TM run on monoclinic Ti₄Nb₂CN₅ (C2/m) finished: electronic DOS in a window of about ±0.4 eV centered on the Fermi energy = 0.408 states/eV per atom
r2SCAN run on HfPtNi4 (F-43m), Mn substituting for Ni, 1 in 16 finished: electronic DOS in a window of about ±0.4 eV centered on the Fermi energy = 0.879 states/eV per atom, spin polarisation of the electronic states near the Fermi level = -27.57 %, net μ_spin per cell = 7.221 μB, largest local spin magnetic moment μ_spin = 3.467 μB
LDA run on monoclinic La₂Ag₂Sn₃ (P2₁/m), neutral vacancy on the tin sublattice (6-fold site), 28-atom cell finished: electronic DOS in a window of about ±0.4 eV centered on the Fermi energy = 0.373 states/eV per atom
HSE03 run on Nb3Si2 (P4/mbm) finished: electronic DOS in a window of about ±0.4 eV centered on the Fermi energy = 0.475 states/eV per atom
r2SCAN run on orthorhombic Fe₅NiB₆ (Amm2), neutral vacancy on the iron sublattice (site 2 of 3), 36-atom cell finished: electronic DOS in a window of about ±0.4 eV centered on the Fermi energy = 0.538 states/eV per atom, spin polarisation of the electronic states near the Fermi level = -36.53 %, net μ_spin per cell = 21.09 μB, largest local spin magnetic moment μ_spin = 1.868 μB
r2SCAN run on trigonal Ti₃InS₆ (P-3m1) finished: electronic DOS in a window of about ±0.4 eV centered on the Fermi energy = 0.372 states/eV per atom
vdW-DF3-opt2 run on Sc10Ge3Te3 (P-62m) finished: electronic DOS in a window of about ±0.4 eV centered on the Fermi energy = 0.827 states/eV per atom
MVS run on Nb3AsS6 (P21/m) finished: electronic DOS in a window of about ±0.4 eV centered on the Fermi energy = 0.434 states/eV per atom
TM run on trigonal TaTiMoAl₈Ni (P3m1) finished: electronic DOS in a window of about ±0.4 eV centered on the Fermi energy = 0.422 states/eV per atom
r2SCAN run on tetragonal Hf₃Zr₂VN₆ (P4mm) (remark: not the ground state) finished: electronic DOS in a window of about ±0.4 eV centered on the Fermi energy = 0.287 states/eV per atom, spin polarisation of the electronic states near the Fermi level = 10.79 %, largest local spin magnetic moment μ_spin = 1.976 μB
r2SCAN run on rhombohedral Nb₂VN₃ (R32), neutral vanadium antisite on the niobium site, 24-atom cell finished: electronic DOS in a window of about ±0.4 eV centered on the Fermi energy = 0.176 states/eV per atom
MS0 run on cubic BaYB₁₂ (Fm-3m), neutral vacancy on the yttrium sublattice, 56-atom cell finished: electronic DOS in a window of about ±0.4 eV centered on the Fermi energy = 0.047 states/eV per atom
PBEsol run on tetragonal Hf₂Ti₂BiSb (I4mm), substitutional cadmium on the antimony site, 1 in 5 finished: electronic DOS in a window of about ±0.4 eV centered on the Fermi energy = 0.724 states/eV per atom
PBEsol run on trigonal La₃Se₂S (P-3m1), neutral native selenium interstitial, 24-atom cell finished: electronic DOS in a window of about ±0.4 eV centered on the Fermi energy = 0.493 states/eV per atom
PBEsol run on MgAgZn2 (I4/mmm), Al substituting for Zn, 1 in 16 finished: electronic DOS in a window of about ±0.4 eV centered on the Fermi energy = 0.276 states/eV per atom
HSE06 run on Ca2Mg3Y (P4/mmm), In substituting for Mg (14-fold site), 1 in 12 finished: electronic DOS in a window of about ±0.4 eV centered on the Fermi energy = 0.671 states/eV per atom
optB86b-vdW run on 1T-TaS₂ (P-3m1), substitutional indium on the tantalum site, 1 in 9 finished: electronic DOS in a window of about ±0.4 eV centered on the Fermi energy = 0.440 states/eV per atom
PBEsol run on monoclinic Hf₂Ta₆SiGe₃ (C2) finished: electronic DOS in a window of about ±0.4 eV centered on the Fermi energy = 0.566 states/eV per atom, ΔH_mix relative to HfTa₃Si₂ (Fmm2) and HfTa₃Ge₂ (Fmm2) = 0.623 meV/atom
MS-PBEl run on CoCu (R-3m) finished: electronic DOS in a window of about ±0.4 eV centered on the Fermi energy = 0.561 states/eV per atom, spin polarisation of the electronic states near the Fermi level = -46.24 %, largest local spin magnetic moment μ_spin = 1.791 μB
PBEsol run on CsTcF6 (R-3m) (remark: doubtful: the average over energy may be far from the value at the Fermi level itself, and can even change the other way) finished: electronic DOS in a window of about ±0.4 eV centered on the Fermi energy = 1.043 states/eV per atom
PBEsol run on tetragonal VPt₉Pd₂ (P4/mmm), substitutional chromium on the vanadium site, 1 in 4 finished: electronic DOS in a window of about ±0.4 eV centered on the Fermi energy = 1.272 states/eV per atom, spin polarisation of the electronic states near the Fermi level = 7.29 %, largest local spin magnetic moment μ_spin = 2.643 μB
mBEEF run on trigonal Hf₃RhCu₂Al₃ (P31m), substitutional silver on the rhodium site, 1 in 6 finished: electronic DOS in a window of about ±0.4 eV centered on the Fermi energy = 0.581 states/eV per atom
optB88-vdW run on orthorhombic MnCoAl₁₂ (Amm2), neutral vacancy on the aluminum sublattice (next to 9 Al and 2 Mn), 28-atom cell finished: electronic DOS in a window of about ±0.4 eV centered on the Fermi energy = 0.361 states/eV per atom
BEEF-vdW run on monoclinic Sc₃AsTe₃ (P2₁/m), substitutional selenium on the arsenic site, 1 in 4 finished: electronic DOS in a window of about ±0.4 eV centered on the Fermi energy = 0.245 states/eV per atom